DFT results

compound	system	theory	electron affinity [eV]
tungsten diselenide	nanosheet, in-plane strain: +2%, biaxial	DFT-PBEsol	3.77